Crystal & Symmetry & System & Method & Remark & Result \\
\hline
HfGeTe & P4/nmm & - & PBEsol, quasi-harmonic to first order & - & orientationally averaged linear TEC α at T = 300 K (GGA-PBEsol) 10.2 10⁻⁶/K; linear thermal expansivity α averaged from 300 K to 1000 K using the PBEsol functional 10.6 10⁻⁶/K; average Grüneisen parameter at 300 K (PBEsol) 1.63; PBEsol thermal pressure coefficient at 300 K 3.14 MPa/K \\
H$_{3}$ILiN & Cmc2$_{1}$, no. 36 & - & vdW-DF3-opt2 & - & cell volume per atom 15.8 Å3/atom \\
ordered GeTe$_{0.5}$Se$_{0.5}$ & R3m, no. 160 & - & HSE06 & - & calculated lowest direct bandgap 0.90 eV \\
ordered Rb$_{0.5}$Na$_{0.5}$BH$_{4}$ & R$\bar{3}$m, no. 166 & - & the Bethe-Salpeter equation (on r2SCAN's bands) & - & lowest singlet exciton binding energy from the Bethe–Salpeter equation 1.462 eV; splitting between the lowest singlet and the lowest bright exciton 242 meV; first bright exciton's total oscillator strength 0.27 per nm³; first bright exciton's oscillator strength in its most strongly absorbed polarisation 0.4 per nm³ \\
Ca$_{2}$CdPt$_{2}$ & Immm, no. 71 & - & r2SCAN & - & theoretical density 8.69 g/cc; E$_{hull}$ (compound itself excluded from the hull) -25 meV per atom; E$_{coh}$ 4.21 eV atom⁻¹; total DOS at the Fermi energy 0.41 per eV per atom \\
AsNSr$_{3}$ & Cmcm, no. 63 & - & r2SCAN+rVV10 & - & theoretical density 4.47 g/cc; E$_{hull}$ (compound itself excluded from the hull) 123 meV per atom; E$_{coh}$ 3.75 eV atom⁻¹ \\
Tl3OCl & R-3 & - & HSE06 & - & cell volume per atom 29.1 Å3/atom \\
MoSeTe & P$\bar{6}$m2, no. 187 & - & vdW-DF-cx & - & ΔH$_{f}$ -0.45 eV atom⁻¹ \\
Hg$_{3}$ILiS$_{3}$ & R3m, no. 160 & - & r2SCAN & - & cell volume per atom 27.1 Å3/atom \\
GaNaO$_{4}$Sn & Pmmn, no. 59 & temperature: 300, mass of: Na, mass: 39.1 & Boltzmann equation in PET-MAD, on a structure that the potential relaxed and DFT didn't, with Na's mass set to 39.1 & - & direction-averaged lattice thermal conductivity κ$_{lat}$ at 300 K from the phonon BTE with a machine learning potential and one element's atomic mass altered 4.11 W/m·K; phonon thermal conductivity κ$_{ph}$ in the best heat-conducting direction at 300 K with the mass of one atomic species altered (Boltzmann transport, machine learning interatomic potential) 5.98 W/m·K; phonon thermal conductivity κ$_{ph}$ in the lowest-κ direction at 300 K, from the Boltzmann equation with an ML potential and a modified mass for one element 1.40 W/m·K; MLIP-BTE phonon thermal conductivity anisotropy factor (highest/lowest direction) at 300 K with one element's atomic mass modified 4.29; MLIP-BTE mean phonon thermal conductivity κ$_{ph}$ at 300 K with no isotopic disorder and the atomic mass of one element replaced 4.14 W/m·K; average fractional linewidth Γ/ω at T = 300 K from the ML-potential phonon BTE with a fictitious mass for one atomic species 2.9 % \\
CsIn2Bi2 & I4/mmm & - & r2SCAN+rVV10 & - & calculated E$_{gap}$ 0.00 eV \\
calcium phosphide & P$\bar{3}$m1, no. 164 & - & r2SCAN & without LO-TO splitting & highest optical phonon frequency at Γ 280 cm⁻¹ \\